First-principles data

1. monoclinic WSnSr2O6 (P21): DFT (r2SCAN) ΔH_f -2.6 eV/atom
2. rhombohedral Sc3YO6 (R3): DFT (PBEsol) bulk modulus K 171 GPa
3. BaAu2SiS4 (I222): derived from DFT (r2SCAN) r²SCAN bandgap before the G₀W₀ correction 1.35 eV
4. triclinic Bi2BaRa3O9 (P-1), without spin polarization: DFT (r2SCAN) mean atomic volume 18 A^3/atom
5. rhombohedral ZrMnO3 (R-3): r2SCAN+U maximum local moment m_max 4.23 μ_B, magnetization 0.00 T, lowest energy among non-FM spin configurations, referenced to FM -11 meV per magnetic atom
6. Mn2CoGa (P42/mnm), (100) surface: DFT (r2SCAN) work function Φ 4.3 eV
7. Ca4HfSi4O14·5H2O (P1): r2SCANh theoretical electronic band gap 5.9 eV
8. TaCo3CuAs4 (P4/nmm): r2SCAN+rVV10 total magnetic moment per atom 0.0 μ_B/atom
9. rhombohedral Ti5B8C (R-3m): DFT (r2SCAN) mean atomic volume 9 A^3/atom
10. Ir2MoO7 (P21/c): r2SCAN+rVV10 mean atomic volume 11 A^3/atom
11. Mg2FeGaMo2O8 (Imm2): r2SCAN+U bulk modulus K 178 GPa
12. orthorhombic ZrMgLa2Se6 (Pnnm), without spin polarization: DFT (r2SCAN) theoretical electronic band gap 0.2 eV
13. cubic SnCo2Sc (Fm-3m), u: 6.9, double counting: fixed, bands: pbesol, kelvin: 600: PBEsol+DMFT at 600 K with U = 6.9 eV and a fixed double counting magnetic-ion PDOS normalized to the total DOS at the poorer DMFT gap edge (0 when the gap is absent or determined by a wide band) 0.00 %
14. orthorhombic Al2Fe2Si3 (Cmcm): DFT (r2SCAN) volumetric mass density 4.69 g/cc, E_hull (compound itself excluded from the hull) 142 meV per atom, cohesive energy 4.47 eV/atom, DOS at E_F 0.29 per eV per atom
15. orthorhombic NiNbSi (Pnma): DFT (r2SCAN) mean atomic volume 13 A^3/atom
16. tetragonal Ni5B3 (I4/mcm): DFT (r2SCAN) total magnetic moment per atom 0.0 μ_B/atom
17. orthorhombic CuAsO3 (Pnna): hybrid DFT (HSE06) theoretical smallest valence-to-conduction band separation at the same k-point 2.22 eV, theoretical fundamental gap including spin–orbit effects 2.21 eV
18. Ga3P4 (Cm): r2SCAN+rVV10 mean atomic volume 20 A^3/atom
19. PbTiSe3 (Pnma): r2SCAN+rVV10 volumetric mass density 6.65 g/cc, E_hull (compound itself excluded from the hull) 37 meV per atom, cohesive energy 4.24 eV/atom
20. orthorhombic Lu2Sr2O5 (Pbam): DFT (r2SCAN) ΔH_f -3.4 eV/atom
21. ZnBe2Se3 (Cc): r2SCAN+rVV10 mean atomic volume 19 A^3/atom
22. orthorhombic SnFe2ThC (Cmcm): DFT (r2SCAN) ΔH_f -0.2 eV/atom
23. Mn3Co6Ge2P (Immm): DFT (r2SCAN) theoretical electronic band gap 0.0 eV
24. monoclinic V8BaO20 (P2): r2SCAN+U maximum local moment m_max 0.62 μ_B, magnetization 0.00 T, lowest energy among non-FM spin configurations, referenced to FM -9 meV per magnetic atom